* C<sub>2</sub>MoNb (Pmm2), biaxially strained by +0.5% in the (001) plane: LDA density of electronic states g(E) within roughly 0.2 eV on either side of the Fermi level 0.619 states/eV per atom, average Fermi velocity 3.717 10⁵ m/s, E<sub>strained</sub> − E<sub>unstrained</sub> 1.246 meV per atom, mean in-plane stress σ<sub>∥</sub> (positive = tensile) 3.588 GPa
* IrCoAl2 (P4/mmm): rSCAN density of electronic states g(E) within roughly 0.2 eV on either side of the Fermi level 0.201 states/eV per atom, average Fermi velocity 6.644 10⁵ m/s, spin polarisation near the Fermi level 39.89 %, largest local spin magnetic moment μ<sub>spin</sub> 0.560 Bohr magnetons
* PtPd4RuSi3 (Pm): PBE density of electronic states g(E) within roughly 0.2 eV on either side of the Fermi level 0.391 states/eV per atom
* Ba (P6<sub>3</sub>/mmc): revTPSS density of electronic states g(E) within roughly 0.2 eV on either side of the Fermi level 1.757 states/eV per atom
* CoPd (Pm-3m): r2SCAN density of electronic states g(E) within roughly 0.2 eV on either side of the Fermi level 0.788 states/eV per atom, average Fermi velocity 3.957 10⁵ m/s, spin polarisation near the Fermi level -75.68 %, largest local spin magnetic moment μ<sub>spin</sub> 2.140 Bohr magnetons [experiment: CoPd (phase not stated): ordered moment = 2 μB (for Co, neutron diffraction)]
* HfNbSi<sub>4</sub>Ti<sub>2</sub> (Pmmm): r²SCAN+SOC density of electronic states g(E) within roughly 0.2 eV on either side of the Fermi level 0.527 states/eV per atom
* MoN<sub>2</sub>Zr (P-3m1), biaxially strained by +1% in the (11-20) plane: PBE density of electronic states g(E) within roughly 0.2 eV on either side of the Fermi level 0.319 states/eV per atom, E<sub>strained</sub> − E<sub>unstrained</sub> 4.061 meV per atom, mean in-plane stress σ<sub>∥</sub> (positive = tensile) 5.951 GPa
* NbC (Fm-3m), on the lattice of HfC: revPBE density of electronic states g(E) within roughly 0.2 eV on either side of the Fermi level 0.434 states/eV per atom, average Fermi velocity 7.141 10⁵ m/s